1. rhombohedral Ca2PdSn(SO4)6 (space group #146): r²SCANh ΔHf -1.65 eV per atom
2. tetragonal Fe4SiSb2 (space group #140): r2SCAN meta-GGA ΔHf 0.09 eV per atom
3. orthorhombic HfRh (space group #63): r2SCAN meta-GGA calculated electronic band gap 0.00 eV [observed: HfRh (phase not stated): band gap = 0 eV (a metal, no gap)]
4. orthorhombic Mn2AsTe (space group #33): r2SCAN meta-GGA ΔHf -0.32 eV per atom